## second transition state in the aqueous cleavage of the Si-O bond of SiF3-OGa(OH)2(H2O) (a cluster model of a silicate of Ga) by H3PO4, 3 further explicit waters, etchant at 1 mol/L, associative path; at this point: 2 H transfers
B3LYP-D4/C-PCM results
Si-O distance (bond to the leaving group): 1.681 Å
magnitude of the imaginary frequency: 551 cm-1

## dissociation of adsorbed cyclo[CH2CH2CHCHCH] into adsorbed cyclopentadiene and H on the Al-terminated (100) surface of NiAl
harmonic transition-state theory on rev-vdW-DF2 results
remark: this method missed its lab check on barriers; the barrier may be too low, as DFT didn't follow the whole path
log10 of the forward rate constant in s⁻¹ (200 °C): 5.4
log10 of the forward rate constant in s⁻¹ (300 °C): 6.8
log10 of the forward rate constant in s⁻¹ (400 °C): 7.8
log10 of the backward rate constant in s⁻¹ (300 °C, per site at unit coverages): 2.2

## Sn-O bond breaking by H2O2(aq), without O-O scission, in SnO2 modeled as a SnF3-OSn(OH)3 cluster, 3 added explicit waters, c(etchant) = 1 mol/L, via initial addition of the new group to the metal
PBE0-D3(BJ)/SMD//B3LYP-D4 results
remark: this method missed its lab check; the change with temperature is unreliable; the metal has fewer neighbors than in many solids, so may react far more easily than its film; the metal may hold too few waters; ωB97M-V's barriers on metals are below measured ones; forms with a further bridge, which can be much lower, were left out
log10 of the Eyring rate per bond in s⁻¹ (80 °C, 1 mol/L of etchant): 4.7

## wurtzite aluminum nitride, interstitial N (N_{i}), defect charge +3, Cs point symmetry
HSE06 at r2SCAN's lattice results
bond length N-N (at the defect): 1.110 Å

## β-gallium oxide, Ta atom occupying a Ga lattice site (TaGa), charge +1, spin 1/2, on the Ga site with 6 O at a mean 2.00 Å, about Cs symmetry, nucleus: Ta with 6 O at 1.97 to 2.14 Å, part of the defect and with the most spin
PBEsol on HSE06 geometries results
remark: sensitive to the k-mesh
net spin on the atom (in its Voronoi cell): 0.465 electrons

## Si(100)(2×1)-H, one H atop each dimer atom, etch step (*Si)2(*SiH)SiH + H2O(g) + H2O(g) → (*Si)2SiH(OH) + *SiH2 + H2O(g) (H2O breaking the Si-Si dimer bond, with a second H2O as the proton's relay), 1.18 nm² slab cell
transition-state theory on ωB97M-V//r2SCAN+rVV10 results
remark: r2SCAN+rVV10 missed its lab check on barriers
log10 of the rate constant of crossing the barrier in s⁻¹ (from the adsorbed state, 25 °C): -11.9
log10 of the rate constant of crossing the barrier in s⁻¹ (from the adsorbed state, 250 °C): -2.3

## 2H-MoTe2 (space group P63/mmc) with Zr replacing 4.17% of the Mo atoms (5.4×10²⁰ cm⁻³), bulk layered crystal, periodic neutral dopants, undoped r2SCAN+rVV10 lattice, site symmetry mm2, no SOC
r2SCAN on r2SCAN+rVV10 geometries results
remark: not checked against measurements; another form is close in energy, and other methods may prefer it; its carriers are neither clearly free nor bound; the valence band edge is ill-defined
shift on doping of the lowest level into which the valence band edge splits (minority spin): -0.320 eV
spectral weight of the lowest level into which the valence band edge splits (minority spin): 15 %
shift on doping of the second-lowest level into which the valence band edge splits (minority spin): 0.019 eV
spectral weight of the second-lowest level into which the valence band edge splits (minority spin): 25 %
shift on doping of the third-lowest level into which the valence band edge splits (minority spin): 0.226 eV
spectral weight of the third-lowest level into which the valence band edge splits (minority spin): 52 %

## glassy Hf2Si2O5N2, reaction Si-N + H2 → Si-H + H-N of one molecule with one Si-N bond, single bond of length 1.71 Å chosen for a low saddle-point energy, nearest neighbours 2 O and 2 N for the attacked Si, 1 Si and 3 Hf for the leaving N, angles to the bond at the latter 84°, 123° and 134°
r2SCAN+rVV10 results
remark: a learned potential made the glass
zero-point correction to the energy of the molecule beside the bond before it reacts (relative to the free gas and the empty glass): 0.15 eV

## single Hf atom on freestanding 1H-phase MoSe2 monolayer with both Se atoms removed from each of two neighbouring columns
RPBE on r2SCAN+rVV10 geometries results
remark: not checked against measurements; leaving the opening costs more; at its deepest site the atom has taken the place of one Mo, which it pushed off
barrier to pass through the sheet from its deepest site: 1.17 eV

## the aqueous cleavage of the Sb-O bond of Sb(OH)2-OSb(OH)2 (a cluster model of the native oxide of a III-V compound of Sb) by acid hydrolysis with H3O⁺, 3 further explicit waters, etchant at 1 mol/L, associative path
ωB97M-V/SMD//B3LYP-D4 results
remark: this method missed its lab check; probably too high, as the hydronium must stay beside the bond
Gibbs energy of the reactant complex relative to the separated reactants (25 °C): 18.3 kJ/mol

## amorphous In-Zn oxide (In:Zn = 1:3), O atom (bonded to 2 In and 2 Zn; to 1 In and 2 Zn without the defect; 3.35 Å from the defect) at interstitial H (charge +1; as a hydroxyl; nearest metals Zn at 2.4 Å, Zn at 2.5 Å, In at 2.6 Å, In at 2.9 Å and Zn at 2.9 Å)
LAK on r2SCAN geometries results
remark: such values missed their lab check; a learned potential made the glass; includes a lasting rearrangement of the glass
quadrupole coupling C_Q of ¹⁷O: 2.77 MHz

## amorphous InGaZnO_x (In/Ga/Zn molar ratio 2/1/3), Zn atom (bonded to 4 O; 3.46 Å from the defect) at interstitial H (charge +1; as a hydroxyl; nearest metals Zn at 2.2 Å, Zn at 2.4 Å, Zn at 2.4 Å, Zn at 2.5 Å and Zn at 3.2 Å)
LAK on r2SCAN geometries results
remark: such values missed their lab check; a learned potential made the glass; includes a lasting rearrangement of the glass
quadrupole coupling C_Q of ⁶⁷Zn: -14.5 MHz

## (2×1) Si0.5Ge0.5(100) with one hydrogen atom chemisorbed on each atom of the surface dimers, etch step (*Ge)2(*SiH)Ge• + CH2F2(g) → (*Ge)2(*SiH)GeF + CH2F(g) (the dangling bond taking F from CH2F2), A_cell = 1.22 nm²
r2SCAN+rVV10 results
remark: not checked against measurements; one random arrangement of the alloy
adsorption energy before reaction (negative if bound): -0.22 eV
reaction energy (from the separated reactants to the separated products): 0.29 eV
reaction energy (from the separated reactants to the adsorbed products, before desorption): 0.03 eV
desorption energy of the gaseous product: 0.26 eV

## Ru migration along a Σ3 [1-10](111) symmetric tilt boundary of bcc-Mo
RPBE results
remark: the same calculation in r2SCAN missed its lab check
activation energy including any defect formation (along [1-10]): 2.02 eV
activation energy including any defect formation (along [11-2]): 2.02 eV
activation energy in the easiest direction minus the bulk's: -1.48 eV
activation energy in the easiest direction minus the bulk's, plus the segregation energy: -2.55 eV

## LiF surface with (100) orientation, ligand transfer F* + SiCl2(CH3)2 → Cl* + SiFCl(CH3)2, which hands Cl to a top Li atom (originally bonded to 5 F), 1.18 nm² slab cell
r2SCAN+rVV10 results
remark: this method missed its lab check on barriers; a lower path may exist; the product has a lower form
overall barrier (largest rise from any state to a later one, desorption included): 1.91 eV

## reaction Ti(CH3)Cl2* → TiCl2* + CH3* on Si/Ti-terminated C54-TiSi2(131) (axes a < b < c)
harmonic transition-state theory on r2SCAN+rVV10//rev-vdW-DF2 results
remark: the same calculation in rev-vdW-DF2 missed its lab check on barriers
log10 of the forward rate constant in s⁻¹ (200 °C): 8.2
log10 of the forward rate constant in s⁻¹ (300 °C): 8.8
log10 of the forward rate constant in s⁻¹ (400 °C): 9.3
log10 of the backward rate constant in s⁻¹ (300 °C, per site at unit coverages): 8.7

## Cu(P(CH3)3)(acac) adsorbed on Al-terminated θ-CuAl2(001) precovered with 5.5 C2H5 per nm², 1.83 nm² cell, acac: acetylacetonate
rev-vdW-DF2 results
remark: the surface itself rearranges; an adsorbed state may be short-lived; it may split as it lands
net Bader charge on the adsorbate: 0.04 e
work function change on adsorption: -0.18 eV
highest harmonic wavenumber of the adsorbate: 3095 cm-1

## HfO2 (Pca21), F on O's site next to Ti on Hf's site, charge +2, spin 1/2, on the O site with 3 Hf at a mean 2.10 Å, about C1 symmetry, nucleus: Hf with 7 O at 2.02 to 2.33 Å, 2.33 Å from the atom with the most spin
HSE results
remark: hardly checked against measurements for such a metal; the electron may be partly the host's own; the isotropic part lacks core polarization
principal ¹⁷⁷Hf hyperfine value (smallest in size): -6.40 MHz
principal ¹⁷⁷Hf hyperfine value (middle in size): -7.32 MHz
principal ¹⁷⁷Hf hyperfine value (largest in size): -7.58 MHz

## GeAsSe (Pnna), B on Se's site
r2SCAN+rVV10 results
Bader charge of the B atom (defect charge +1): -0.05 e

## isolated Ti adatom on Pt(111) at an A step (square microfacet)
transition-state theory on r2SCAN+rVV10 with PBEsol's prefactor results
remark: this method missed its lab check on barriers; the slab's magnetism may be an artefact
rate per path of hopping along the step's foot (25 °C): 0.040 s⁻¹
rate per path of hopping along the step's foot (100 °C): 28 s⁻¹
rate per path of hopping along the step's foot (250 °C): 49000 s⁻¹
rate per path of hopping along the step's foot (400 °C): 3.1e+06 s⁻¹

## electron-impact cracking of ZrCl4(CO) gas to ZrCl3(CO)⁺ + Cl + 2e⁻
CCSD(T)//ωB97X-D3(BJ) results
remark: not checked against measurements
thermochemical threshold energy at 0 K: 11.73 eV

## silicon carbide (P6_3mc), interstitial nitrogen at the basal 90° Shockley partial with an carbon core, 4H polytype, Burgers vector 1/3⟨1-100⟩, line along ⟨11-20⟩, glide plane (0001), core structure: glide set, with the double-period reconstruction, one defect per 12.3 Å of line
HSE06 on r2SCAN geometries results
remark: not checked against measurements
most stable charge state (at the core, Fermi level at mid-gap): 0.00 e
most stable charge state (in the bulk, Fermi level at mid-gap): 0.00 e
transition level above the bulk valence band (+1/0, at the core): 1.38 eV
transition level above the bulk valence band (0/-1, at the core): 2.42 eV
transition level above the bulk valence band (+3/+1, in the bulk): 0.67 eV
transition level above the bulk valence band (+1/0, in the bulk): 0.96 eV

## indium antimonide (F-43m), pure shear stress on the (111) plane in the [-1-12] direction
r²SCAN results
strain normal to the plane (at 1.4% shear strain): 0.0 %
strain normal to the plane (at 3.5% shear strain): 0.0 %
strain normal to the plane (at 7% shear strain): 0.1 %
strain normal to the plane (at 10.5% shear strain): 0.3 %
strain normal to the plane (at 14% shear strain): 0.5 %
strain normal to the plane (at 17.5% shear strain): 0.9 %

## rock salt AlN with Ga on 8.33% of the cation sites and Gd on 8.33% of the cation sites, stress-free, one quasi-random Al40Ga4Gd4N48 cell
r2SCAN+rVV10 results
effective coordination number of N: 5.6
mean bond length of N: 2.058 Å

## the reaction cyclo[C(CH3)N(CH3)SiN(CH3)]* → SiN(C(CH3)(NCH3))(CH3)* on Ni(111)
harmonic transition-state theory on r2SCAN+rVV10//rev-vdW-DF2 results
remark: the same calculation in rev-vdW-DF2 missed its lab check on barriers
log10 of the forward rate constant in s⁻¹ (200 °C): 8.8
log10 of the forward rate constant in s⁻¹ (300 °C): 9.6
log10 of the forward rate constant in s⁻¹ (400 °C): 10.1
log10 of the backward rate constant in s⁻¹ (300 °C): 6.4

## (Bi, Na) co-doped BaZrO3 perovskite (1 Bi and 1 Na on Ba sites per 8 f.u.), Pm-symmetry configuration, lowest in energy of those found, stress σ = 0, pseudocubic directions with c ≥ b ≥ a
PBEsol on r2SCAN+rVV10 geometries results
remark: not checked against measurements
mean Born effective charge of Ba along a: 2.67 e
mean Born effective charge of Ba along b: 2.75 e
mean Born effective charge of Ba along c: 2.76 e
mean Born effective charge of Na along a: 1.28 e
mean Born effective charge of Na along b: 1.22 e
mean Born effective charge of Na along c: 1.23 e

## GaAs(110) slab with 4.4 HBr per nm² adsorbed on its originally bare surface, removal of one surface atom as AsBr3(g), 1.35 nm² slab cell
HSE06//r2SCAN+rVV10 results
remark: not checked against measurements; an upper bound
removal energy (at the easiest site found, with any ligands taken from the surface): 5.29 eV

## Ga at the Cu(111)/β-Si3N4(0001) coincidence interface, areal solute density 1/0.50 nm⁻², commensurate 9:1 surface cells, θ = 0°, ε(Si3N4) = -0.3%, -0.3%
r²SCAN results
remark: this method missed its lab check; an idealized interface, with no sites tried inside the Si3N4; the fracture surfaces are metastable; may not be fully relaxed; the conductor would break within itself first
Rice-Wang change in the work of separation per solute atom (negative if embrittling) (solute on the Cu fracture surface): -0.39 eV
change in the work of separation per area (solute on the Cu fracture surface): -0.13 J/m²

## Ti on W's site in amorphous Ni55W45, mean over sites
PBEsol on r2SCAN geometries results
remark: the same calculation in r2SCAN missed its lab check; a learned potential made the glass; only 1 site gave a value; sites were chosen for an easy hop of the host's atom
activation energy of the vacancy hop relative to W's own (barrier difference less binding): -0.62 eV

## a-C:H with a hydrogen content of 36 at.% (simulation cell C96H54), reaction C-C + HBr → C-Br + H-C of one molecule with one C-C bond, at one 1.58 Å bond picked for a low transition state, with the attacked C bonded to 4 C, and the leaving C to 1 H and 2 C at angles of 110° and 125° to the bond
PBE0-D3(BJ) on r2SCAN+rVV10 geometries results
remark: barely checked against measurements; the glass is a bond-switching model; probably about 0.2 eV too low, to judge by coupled cluster on molecules; a higher saddle may lie on the way
transition-state energy (relative to the free gas and the empty glass): 0.44 eV

## interstitial Ge atom close to the interface of HfO2/SiO2 with Si0.75Ge0.25(001) pseudomorphically strained to Si, 7.0 Å into the Si0.75Ge0.25 from interface 4, the lower (001) face of Si0.75Ge0.25 against SiO2, bonded to 2 Ge + 4 Si at charge +2, bonded to 3 Si at charge -2, Fermi level at the VBM of Si0.75Ge0.25, against Ge
r²SCAN results
remark: one site in one model; not checked against measurements
formation energy (charge +2): 3.63 eV
formation energy (charge +1): 3.95 eV
formation energy (charge 0): 3.92 eV
formation energy (charge -1): 4.54 eV

## H3O⁺-assisted cleavage of the Si–N bond of Si(NH2)3-NHSi(OH)3 (a Si3N4 model cluster) by HF in water, associative mechanism, 3 additional explicit waters, preformed etchant complex at 1 mol/L
r2SCAN-D4/SMD//B3LYP-D4 results
remark: this method missed its lab check
Gibbs energy of the reactant complex relative to the separated reactants (25 °C): -49.6 kJ/mol
Gibbs energy of the second transition state relative to the separated reactants (Si-O forms, 25 °C): -79.3 kJ/mol